Calculated properties

A freestanding NW (wire axis ∥ [110], D = 1.33 nm) of cubic Ta (Im-3m) (periodic cell containing 36 atoms) was studied in PBEsol on rescaled r2SCAN geometries (remark: functionals differ widely on its moments), where its g(E_F), electronic density of states per atom at the Fermi level equals 1.43 states/(eV atom). Within PBEsol on rescaled r2SCAN geometries, a free-standing 0.61 nm diameter [100] nanowire of NbP (I41md) (6 atoms per repeat, as Nb3P3) is found to have a g(E_F), electronic density of states per atom at the Fermi level of 0.656 states/(eV atom).